Calculated properties

| compound | case | functional | remark | result |
|---|---|---|---|---|
| Ge(110), with one H on each top Ge atom | etch step (*Ge)(*GeH)2Ge• + CF3I(g) → (*Ge)(*GeH)2GeI + CF3(g) (the dangling bond taking I from CF3I), 1.36 nm² cell | HSE06-D3(BJ)//r2SCAN+rVV10 | its k-points omit Γ, so the gap may be too wide | calculated band gap of the thin slab before the reaction step, including surface states 1.15 eV; HOMO level of the slab before the etch step (E_vac = 0) -5.03 eV; lowest unoccupied level of the slab relative to the vacuum level before reaction -3.88 eV; calculated HOMO–LUMO gap of the thin slab after the step (including surface states, any gaseous product removed) 2.41 eV; E_HOMO − E_vac of the slab (after the step, any gaseous product desorbed) -5.38 eV; bottom of the slab's unoccupied states relative to vacuum at the end of the step, with any evolved gas removed -2.97 eV |
| Mg monomer at a close-packed step on Au(100) | - | transition-state theory on RPBE with r2SCAN+rVV10's prefactor | the same calculation in r2SCAN+rVV10 missed its lab check on barriers | hop frequency per pathway along the bottom of the step at 25 °C 1.4e+06 s⁻¹; hop frequency per pathway along the bottom of the step at 100 °C 2.9e+07 s⁻¹; hop frequency per pathway along the bottom of the step at 250 °C 9.5e+08 s⁻¹; hop frequency per pathway along the bottom of the step at 400 °C 6.6e+09 s⁻¹ |
| amorphous InGaZnO4 bearing OH, in a rearranged configuration | recoil ejection of In from the surface, kick along the outward normal to the In atom, which has 6 In-O bonds to the surface and lies 2.19 Å below the highest atom, 1.16 nm² cell at 0 K, one trajectory after a recoil of 10.3 eV, the departing fragment being the kicked atoms with any ligands that hung on them, less any that have broken away | r2SCAN molecular dynamics | may be off, as the trajectory didn't conserve energy well; a learned potential made the glass | rise of the leaving fragment at t = 181.18 fs 3.50 Å; rise of the leaving fragment at t = 238.18 fs 4.00 Å; rise of the leaving fragment at t = 289.18 fs 4.51 Å |
| elementary step Si3H8* → SiH3SiHSiH3* + H* on the Si termination of Mo3Si(110) at 5.9 nm⁻² I precoverage | slab cell with a surface area of 1.35 nm² | optB88-vdW//rev-vdW-DF2 | the same calculation in rev-vdW-DF2 missed its lab check on clean surfaces' barriers; the layer rearranges into a higher form than its reference, and a lower one may exist | apparent activation barrier, referenced to the gas-phase reactant 0.79 eV |